Computed values

Task: estimate the a dielectric-dependent hybrid+SOC result for La<sub>0.5</sub>Y<sub>0.5</sub>AlO<sub>3</sub>/SrTiO<sub>3</sub> on a (001) LaAlO<sub>3</sub> substrate.
Answer: valence band discontinuity ΔE<sub>v</sub> (positive if higher in the first layer) -0.290 eV, theoretical band gap of the first layer 6.62 eV and theoretical band gap of the second layer 3.71 eV

Task: estimate the a dielectric-dependent hybrid+SOC result for β-Al<sub>0.5</sub>In<sub>0.25</sub>Ga<sub>1.25</sub>O<sub>3</sub>/β-(Al<sub>0.75</sub>Ga<sub>0.25</sub>)<sub>2</sub>O<sub>3</sub> on a (010) β-Al<sub>0.5</sub>Ga<sub>1.5</sub>O<sub>3</sub> substrate (remark: this method failed a lab check: barrier for holes).
Answer: valence band discontinuity ΔE<sub>v</sub> (positive if higher in the first layer) 0.262 eV

Q: What does a dielectric-dependent hybrid+SOC give for β-Al1.5In0.25Ga0.25O3/β-(Al0.25Ga0.75)2O3 on a (001) β-(Al0.25Ga0.75)2O3 substrate (remark: this method failed a lab check: barrier for holes)?
A: The valence band discontinuity ΔE<sub>v</sub> (positive if higher in the first layer) is -0.289 eV.

Task: estimate the HSE06+SOC result for In<sub>0.0625</sub>Al<sub>0.875</sub>Ga<sub>0.0625</sub>N/AlGaN (31.25% Al) on a (0001) AlN substrate (remark: this method failed a lab check: barrier for holes).
Answer: valence band discontinuity ΔE<sub>v</sub> (positive if higher in the first layer) -0.368 eV

Task: estimate the HSE06+SOC result for Ge/Al0.0625Ga0.9375As on GaAs(110).
Answer: valence band discontinuity ΔE<sub>v</sub> (positive if higher in the first layer) 0.628 eV, theoretical band gap of the first layer 0.711 eV and theoretical band gap of the second layer 1.38 eV

Task: estimate the a dielectric-dependent hybrid+SOC result for AgTaO<sub>3</sub>/BaSnO<sub>3</sub> on a (001) PrScO<sub>3</sub> substrate.
Answer: valence band discontinuity ΔE<sub>v</sub> (positive if higher in the first layer) 1.11 eV, theoretical band gap of the first layer 3.17 eV and theoretical band gap of the second layer 3.55 eV

Task: estimate the a dielectric-dependent hybrid+SOC result for β-Ga<sub>2</sub>O<sub>3</sub>/β-(In<sub>0.25</sub>Ga<sub>0.75</sub>)<sub>2</sub>O<sub>3</sub> on a (−201) β-AlIn<sub>0.5</sub>Ga<sub>0.5</sub>O<sub>3</sub> substrate (remark: this method failed a lab check: barrier for holes).
Answer: valence band discontinuity ΔE<sub>v</sub> (positive if higher in the first layer) -0.246 eV

Q: What does a dielectric-dependent hybrid+SOC give for BaSn<sub>0.5</sub>Ti<sub>0.5</sub>O<sub>3</sub>/La<sub>0.5</sub>Y<sub>0.5</sub>Ga<sub>0.5</sub>In<sub>0.5</sub>O<sub>3</sub> on a (001) GdScO<sub>3</sub> substrate?
A: The valence band discontinuity ΔE<sub>v</sub> (positive if higher in the first layer) is -0.206 eV, the theoretical band gap of the first layer is 5.11 eV and the theoretical band gap of the second layer is 5.38 eV.

Q: What does a dielectric-dependent hybrid+SOC give for LaGaO<sub>3</sub>/AgTaO<sub>3</sub> on a (001) SrTiO<sub>3</sub> substrate?
A: The valence band discontinuity ΔE<sub>v</sub> (positive if higher in the first layer) is -0.674 eV, the theoretical band gap of the first layer is 5.78 eV and the theoretical band gap of the second layer is 3.28 eV.

Q: What does a dielectric-dependent hybrid+SOC give for SrHf0.5Sn0.5O3/LaScO3 on LaScO3(001)?
A: The valence band discontinuity ΔE<sub>v</sub> (positive if higher in the first layer) is -0.657 eV, the theoretical band gap of the first layer is 6.80 eV and the theoretical band gap of the second layer is 6.17 eV.

Q: What does HSE06+SOC give for InGaN (12.5% In)/InAlN (12.5% In) on a (0001) GaN substrate (remark: this method failed a lab check: barrier for holes)?
A: The valence band discontinuity ΔE<sub>v</sub> (positive if higher in the first layer) is 0.605 eV.

Q: What does HSE06+SOC give for InGaAs (50% In)/CdS on a (110) InP substrate?
A: The valence band discontinuity ΔE<sub>v</sub> (positive if higher in the first layer) is 1.39 eV, the theoretical band gap of the first layer is 0.644 eV and the theoretical band gap of the second layer is 2.09 eV.

Task: estimate the a dielectric-dependent hybrid+SOC result for BaTiO<sub>3</sub>/LaScO<sub>3</sub> on a (001) BaSn<sub>0.5</sub>Ge<sub>0.5</sub>O<sub>3</sub> substrate.
Answer: valence band discontinuity ΔE<sub>v</sub> (positive if higher in the first layer) 0.269 eV, theoretical band gap of the first layer 3.14 eV and theoretical band gap of the second layer 6.18 eV

Task: estimate the HSE06+SOC result for Zn<sub>0.625</sub>Cd<sub>0.375</sub>S<sub>0.5625</sub>Se<sub>0.4375</sub>/AlAsP (6.25% P) on a (110) GaAs substrate.
Answer: valence band discontinuity ΔE<sub>v</sub> (positive if higher in the first layer) -0.735 eV, theoretical band gap of the first layer 2.27 eV and theoretical band gap of the second layer 1.99 eV

Task: estimate the a dielectric-dependent hybrid+SOC result for β-Ga<sub>2</sub>O<sub>3</sub>/β-Al<sub>0.75</sub>In<sub>0.5</sub>Ga<sub>0.75</sub>O<sub>3</sub> on a (010) β-Al<sub>0.75</sub>In<sub>0.5</sub>Ga<sub>0.75</sub>O<sub>3</sub> substrate (remark: this method failed a lab check: barrier for holes).
Answer: valence band discontinuity ΔE<sub>v</sub> (positive if higher in the first layer) 0.0212 eV

Q: What does a dielectric-dependent hybrid+SOC give for β-Ga<sub>2</sub>O<sub>3</sub>/β-Al<sub>0.5</sub>In<sub>0.5</sub>GaO<sub>3</sub> on a (001) β-Al<sub>0.5</sub>In<sub>0.5</sub>GaO<sub>3</sub> substrate (remark: this method failed a lab check: barrier for holes)?
A: The valence band discontinuity ΔE<sub>v</sub> (positive if higher in the first layer) is -0.122 eV.

Task: estimate the a dielectric-dependent hybrid+SOC result for PbHfO<sub>3</sub>/PbHf<sub>0.5</sub>Ti<sub>0.5</sub>O<sub>3</sub> on a (001) KTaO<sub>3</sub> substrate.
Answer: valence band discontinuity ΔE<sub>v</sub> (positive if higher in the first layer) -0.147 eV, theoretical band gap of the first layer 3.05 eV and theoretical band gap of the second layer 3.25 eV

Experimentally, the interface of ZnSe with AlAs has a valence band offset of 0.4 eV (AlAs's edge is the higher).
Task: estimate the HSE06+SOC result for AlAs/ZnSe on a (110) Ge substrate.
Answer: valence band discontinuity ΔE<sub>v</sub> (positive if higher in the first layer) 0.523 eV, theoretical band gap of the first layer 1.97 eV and theoretical band gap of the second layer 2.32 eV

Task: estimate the a dielectric-dependent hybrid+SOC result for K<sub>0.5</sub>Na<sub>0.5</sub>TaO<sub>3</sub>/YScO<sub>3</sub> on a (001) Ba<sub>0.5</sub>Pb<sub>0.5</sub>TiO<sub>3</sub> substrate.
Answer: valence band discontinuity ΔE<sub>v</sub> (positive if higher in the first layer) -0.122 eV, theoretical band gap of the first layer 3.91 eV and theoretical band gap of the second layer 6.64 eV